DFT results

Within r2SCAN+rVV10, BaS3 [P21212] (at 300 K) is found to have a single-grain lattice thermal conductivity κl (a axis, 100 nm grain) of 0.78 W m⁻¹ K⁻¹, an intragrain lattice thermal conductivity along b for a grain size of 100 nm of 0.79 W m⁻¹ K⁻¹ and a lattice thermal conductivity along the c axis within a single 100 nm grain of 0.81 W m⁻¹ K⁻¹.

Ag2ZnIn2S5 [Cm] (at 300 K) was studied in r2SCAN, where its single-grain lattice thermal conductivity κl (a axis, 100 nm grain) equals 0.77 W m⁻¹ K⁻¹, its intragrain lattice thermal conductivity along b for a grain size of 100 nm equals 1.5 W m⁻¹ K⁻¹ and its lattice thermal conductivity along the c axis within a single 100 nm grain equals 0.63 W m⁻¹ K⁻¹.

Within r2SCAN+U, Ba2FeInO5 [Cmc21] (at 300 K) is found to have a median vg of heat-carrying phonons along the κ_max direction of 1.7 km/s and a median lifetime of heat-carrying phonons along the direction of highest thermal conductivity of 5.4 ps.

BaGaAsO [P63mc] was studied in HSE06, where its high-frequency dielectric constant equals 7.21, its n equals 2.69, its birefringence equals 0.695, its sub-bandgap reflectance equals 0.209 and its electronic contribution to the polarizability equals 14.8 Å³ per formula unit.